ZnGaAl2SiN5 in P21, (20-3) surface by r²SCAN → surface energy 2.14 J/m²